First-principles data

We ran r2SCAN+rVV10 on Si0.5Ge0.5(100)-(2×1) bearing one H on each dimer atom, following adsorption of 0.8 HF per square nanometre (1.23 nm² cell) (remark: a rebuilt layer, which a real surface needn't reach; from a provisional projection; one random arrangement of the alloy) and found that its mean H-Ge ICOHP for added H bonded to 1 Ge is -5.95 eV and its avg. H-Ge bond order from ICOBI, added H on 1 Ge is 0.94.